r2SCAN predicts that Cu substituting for Al at the coincidence interface of Al3Sc(111) with N-terminated WC-type TaN(0001) (substituting on the most compressed Al site, one solute atom per 0.87 nm², matched at 1:4 surface cells, rotated by 0°, TaN strained by -1.6% and -1.6%) (remark: not checked against measurements; an idealized interface, with no sites tried inside the TaN) has a segregation energy from a substitutional site in bulk Al3Sc (negative if bound) of 0.69 eV. RPBE predicts that substitutional Mg on the Al site at the Σ5 (310)[001] symmetric tilt grain boundary in L1₂-ordered Al3Sc (A = 1.06 nm² per solute) (remark: not checked against measurements) has a segregation energy from a substitutional site in bulk Al3Sc (negative if bound) (most stable site) of -0.29 eV. RPBE predicts that Mn substituting for Al at the coincidence interface of Al3Sc(111) with Si-terminated 3C-SiC(111) (one solute atom per 1.16 nm², matched at 4:13 surface cells, rotated by 13.9°, SiC strained by 4.1% and 4.1%) (remark: not checked against measurements; an idealized interface, with no sites tried inside the SiC) has a segregation energy from a substitutional site in bulk Al3Sc (negative if bound) (most stable site) of -0.22 eV. PBEsol gives substitutional Cu on the Al site at the Al3Sc(111)/Ti(0001) coincidence interface (solute coverage 1 atom per 0.87 nm², 1:4 coincidence cell, 0° rotation, Ti strained -1.6% and -1.6%) (remark: not checked against measurements; an idealized interface, with no sites tried inside the Ti) a segregation energy from a substitutional site in bulk Al3Sc (negative if bound) (most stable site) of 0.26 eV. r²SCAN+rVV10 gives Ni substituting for Al at the coincidence interface of Al3Sc(111) with two sheets of graphene (one solute atom per 0.87 nm², matched at 3:16 surface cells, rotated by 30°, graphene strained by 1.8% and 1.8%) (remark: not checked against measurements; an idealized interface, with no sites tried inside the graphene) a segregation energy from a substitutional site in bulk Al3Sc (negative if bound) (most stable site) of 0.53 eV. r2SCAN gives P substituting for Al at the coincidence interface of Al3Sc(111) with N-terminated wurtzite AlN(000-1) (substituting on the most compressed Al site, one solute atom per 1.16 nm², matched at 4:13 surface cells, rotated by 13.9°, AlN strained by 3.2% and 3.2%) (remark: not checked against measurements; an idealized interface, with no sites tried inside the AlN) a segregation energy from a substitutional site in bulk Al3Sc (negative if bound) of -0.47 eV.